Simulation summary

1. a-InGaZnO4 (cooling rate 270 K/ps), O atom (bonded to 2 In and 2 Ga; 2.66 Å from the defect) at an O vacancy holding one H (charge +1; as H on metal; the missing O was bonded to 1 In and 3 Zn; nearest metals Zn at 1.9 Å, Zn at 2.3 Å, In at 2.6 Å, Zn at 2.9 Å and Ga at 3.2 Å): DFT (r2SCAN) (remark: such values missed their lab check; a learned potential made the glass; includes a lasting rearrangement of the glass) ¹⁷O quadrupolar coupling constant C_Q 3.87 MHz, asymmetry parameter η of the electric field gradient tensor 0.47